Calculated properties

Crystal	System	Functional	Remark	Stable charge state q at EF = EV (amorphous ZrO2) [e]	Stable defect charge for the Fermi level at the bottom of the conduction band of amorphous ZrO2 [e]
O vacancy near the amorphous ZrO2/amorphous Al2O3 interface	a-Al2O3 side, 0.3 Å from interface 2, local coordination 1 Al + 2 Zr	r2SCAN meta-GGA	one site in one model; shallow levels aren't counted; the defect moves or rebonds away from this site; a lower structure may be missing	2	0.00